Computed values

When the reaction RuCpEt(CO)2 → Ru(C5H5)Et(CO)* + CO* (RuCpEt(CO)2 = dicarbonyl(cyclopentadienyl)(ethyl)ruthenium) at a full inhibitor layer of bis(dimethylamino)dimethylsilane (bound by SiMe2(NMe2)2 → SiC4H12N* + C2H6N*; 1.1 per nm²), less one molecule per cell, on bare TiN(100) surface (1.78 nm² periodic slab model) is calculated with r2SCAN+rVV10 (remark: an unconfirmed saddle; other bonds change too), the Bader charge of the reacting Ti atom at the transition state is 1.84 e, the Bader charge of the reacting Ru atom at the transition state is 0.61 e and the Bader charge of the reacting C atom at the transition state is 0.74 e.